Computed values

Compound  Symmetry  Case  Theory  Remark  E_form [eV]
Ca3InO  Pm-3m  neutral O vacancy, 35-atom cell, from the pure elements  r2SCAN+D4  -  6.81
rhombohedral CaO8Ti4  R-3m  neutral O vacancy (VO) (site 1 of 2), 26-atom cell, μi = μi(pure element)  DFT (r2SCAN)  -  6.11
BaYAgSSe2  Cmcm  neutral Y-on-Ba antisite, 36-atom cell, from the pure elements  hybrid DFT (HSE06)  doubtful: it includes the strain energy of another functional's geometry  2.43
orthorhombic MoNbP3Ta  Amm2  neutral Ta antisite on the Mo site (TaMo), 30-atom cell, μi = μi(pure element)  DFT (PBEsol)  -  -0.47
NbMo3S3Se5  Cm  neutral Mo vacancy (next to 2 S and 4 Se), 24-atom cell, from the pure elements  hybrid DFT (HSE06)  doubtful: it includes the strain energy of another functional's geometry  5.80
orthorhombic AgBaSi  Immm  neutral Ba vacancy (VBa), 24-atom cell, μi = μi(pure element)  DFT (PBEsol)  -  3.17
monoclinic Hf3N7Zr4  C2/m  neutral Hf vacancy (VHf) (site 2 of 2), 42-atom cell, μi = μi(pure element)  PET-OMat-S (machine-learned potential)  -  2.76
orthorhombic As2GeRb2  Ibam  neutral Rb vacancy (VRb), 30-atom cell, μi = μi(pure element)  AM05  doubtful: it includes the strain energy of another functional's geometry  1.69